Computed values

amorphous InGaZnO4 (cooled at 270 K/ps), Zn atom (bonded to 4 O; 3.34 Å from the defect) at interstitial H (charge -1; as H on metal; nearest metals Zn at 1.6 Å, Ga at 2.4 Å, Ga at 2.6 Å, Zn at 3.3 Å and Zn at 3.4 Å) by r2SCAN (remark: such values missed their lab check; a learned potential made the glass; usually not the lowest form at this charge; includes a lasting rearrangement of the glass) => quadrupole coupling C_Q of ⁶⁷Zn 28.7 MHz, field-gradient asymmetry η 0.34